K4Cu3O2(BO3) (P21/m); r2SCAN+U; incompressibility 32 GPa
YB4 (P4/mbm); DFT-r2SCAN; bulk resistivity at room temperature 18.0 uOhm cm; vs observed: resistivity 28.5 μΩ cm